{"formula": "bare TiN(100) versus amorphous SiO2 with 4.1 OH per nm²", "case": "initial uptake of HfCl4 after the inhibitor 3-hexyne (100 Pa; a layer with a one-molecule gap in each cell wherever it stays), precursor at 10 Pa", "xc": "transition-state theory on r2SCAN+rVV10 (no better than guessing on published processes)", "remark": "this method missed its lab check on sticking probabilities; first steps on ideal surfaces, not a film's selectivity; one patch of a glass that a learned potential made; the slab has a lower form; this approach missed its lab check on selectivity; uptake on TiN(100) may be too high", "log₁₀ of the uptake-rate ratio of TiN(100) to SiO2 at 150 °C": 0.0, "log₁₀ of the uptake-rate ratio of TiN(100) to SiO2 at 250 °C": 0.0}